First-principles data

formula, system, method, remark, hole mass (harmonic mean over directions) [m_e]
cubic ClCsO4, +1% [110] uniaxial strain, PBE+D3(BJ), doubtful, 4.246